First-principles data

Y$_3$InO [#221] was studied in SG4, where its mean atomic volume equals 21.1 A^3/atom. Within N12, MgCd3Hg2Te6 [P3m1] is found to have a mean atomic volume of 34.7 A^3/atom. NbW$_2$S$_4$Te$_2$ [#8] (at 3 GPa) was studied in optB88-vdW, where its mean atomic volume equals 20.4 A^3/atom. Within vdW-DF3-opt2, Pt3InC [Pm-3m] is found to have a mean atomic volume of 15.1 A^3/atom. Y$_4$Au$_3$Li [#123] (biaxial ε$_∥$ = -2.4%, (001) plane) was studied in HSE06, where its mean atomic volume equals 23.1 A^3/atom. Within r²SCAN, Hf$_5$Ga$_2$C$_3$ [#166] (at 8 GPa) is found to have a mean atomic volume of 14.8 A^3/atom. Within SevenNet-0 (machine-learned potential), LaPd2Pt2Ag [Imm2] is found to have a mean atomic volume of 18.9 A^3/atom. Within r2SCAN+D3(BJ), W$_3$SnS$_7$Se [#156] is found to have a mean atomic volume of 19.3 A^3/atom.